First-principles data

crystal; system; functional; remark; result
SiMe3(OH) adsorbed on hydroxylated monoclinic ZrO2(-111), with 4.5 bridging OH per nm²; coverage 0.75 per nm², intact; r²SCAN+rVV10; "at best metastable, as a reacted form is lower in r2SCAN+rVV10; a bond of the surface opens"; "adsorbate net charge from Bader analysis 0.00 e; vacuum energy level shift on adsorption -0.20 eV"
MoO2(CH3)Br adsorbed on Mo(321); -; rev-vdW-DF2; some starts fell apart, so it may be short-lived; "q_ads (Bader) -2.14 e; ΔΦ_ads at an area of 1.11 nm² per adsorbate 0.00 eV; largest harmonic frequency of the adsorbed species 2985 cm⁻¹"
IrF2/IrSi(011), Si-terminated, axes b < a < c; -; rev-vdW-DF2; some starts fell apart, so it may be short-lived; "q_ads (Bader) -1.10 e; ΔΦ_ads at an area of 1.57 nm² per adsorbate 0.95 eV; largest harmonic frequency of the adsorbed species 571 cm⁻¹"
hydrogen adatom on NH-precovered ruthenium (0001) (9.8 × 10¹⁴ NH per cm²); 1.02 nm² cell; rev-vdW-DF2; -; "q_ads (Bader) -0.20 e; adsorption-induced work function change -0.03 eV; largest harmonic frequency of the adsorbed species 1248 cm⁻¹"
MeOH adsorbed on bare Si0.5Ge0.5(100), with buckled dimers (p(2×2)); coverage 0.82 per nm², intact; r²SCAN+rVV10; one random arrangement of the alloy; "adsorbate net charge from Bader analysis -0.06 e; vacuum energy level shift on adsorption -0.60 eV"
SiH2CH3 adsorbed on Si-terminated TaSi2(10-12); -; rev-vdW-DF2; -; "q_ads (Bader) -0.41 e; ΔΦ_ads at an area of 1.53 nm² per adsorbate -0.27 eV; largest harmonic frequency of the adsorbed species 3032 cm⁻¹"
SiHCl on Si-terminated NbSi2(10-12); -; rev-vdW-DF2; -; "q_ads (Bader) -0.38 e; ΔΦ_ads at an area of 1.53 nm² per adsorbate 0.01 eV; largest harmonic frequency of the adsorbed species 1454 cm⁻¹"
CH3N adspecies on the Al termination of CuAl2(001) (theta phase); -; rev-vdW-DF2; -; "q_ads (Bader) -1.65 e; ΔΦ_ads at an area of 1.46 nm² per adsorbate -0.21 eV; largest harmonic frequency of the adsorbed species 2963 cm⁻¹"
Ta(C2H4)Cl4 on Al-terminated Al3Ta(110); -; rev-vdW-DF2; -; "q_ads (Bader) -2.02 e; ΔΦ_ads at an area of 1.4 nm² per adsorbate 0.90 eV; largest harmonic frequency of the adsorbed species 3062 cm⁻¹"
Al(N(CH3)2)Cp adsorbed on Al-terminated γ-TiAl(110); -; rev-vdW-DF2; -; "q_ads (Bader) -0.74 e; ΔΦ_ads at an area of 1.37 nm² per adsorbate -0.57 eV; largest harmonic frequency of the adsorbed species 3137 cm⁻¹"
CN on β-Mo2N(001) with both Mo and N atoms in the terminating layer; -; rev-vdW-DF2; -; "q_ads (Bader) -1.25 e; ΔΦ_ads at an area of 1.08 nm² per adsorbate 0.30 eV; largest harmonic frequency of the adsorbed species 1359 cm⁻¹"
CoCp2 adsorbed on bare monoclinic HfO2(-111); coverage 0.76 per nm², intact; r²SCAN+rVV10; -; "adsorbate net charge from Bader analysis 0.07 e; vacuum energy level shift on adsorption -0.71 eV; absolute net spin population of the adsorbate from Hirshfeld analysis 0.94 μB"